Calculated properties

PET-MAD-S 1.6 (machine-learned potential) run on Ga2 In3 N6 Sc1 (space group Cm) finished: formation energy from the elements = -0.6 eV per atom
r²SCAN+D3(BJ) run on Br1 Cs1 (space group F-43m) finished: formation energy from the elements = -2.0 eV per atom; vs experiment: Br1 Cs1 (Pm-3m): formation enthalpy = -406 kJ/mol (298 K)